First-principles data

| compound | space group | case | theory | remark | ω_max(Γ) [cm-1] |
|---|---|---|---|---|---|
| Mg4SeTe3 | R3m | -0.8% biaxial strain in the (0001) plane | DFT (PBEsol) | without LO-TO splitting | 306 |
| Cu2CdGeSe3Te | Cm | +0.5% uniaxial strain along [010] | DFT (r2SCAN) | without LO-TO splitting | 253 |
| rhombohedral SnZn₄Se₄Te | R3m, No. 160 | - | r²SCAN+rVV10 | without LO-TO splitting | 256 |
| trigonal CoNi₃Mn₂ | P3m1, No. 156 | - | DFT (PBEsol) | without LO-TO splitting | 320 |
| tetragonal Ag₂HgPbTe₄ | I4̄2m, No. 121 | - | DFT (r2SCAN) | without LO-TO splitting | 142 |
| RbKSc2S4 | P-6m2 | - | DFT (PBEsol) | without LO-TO splitting | 365 |
| tetragonal IrSe₂ | P4₂/mnm, No. 136 | - | rev-vdW-DF2 | without LO-TO splitting | 274 |
| hexagonal Co₄PtNi | P6/mmm, No. 191 | - | DFT (PBEsol) | without LO-TO splitting | 295 |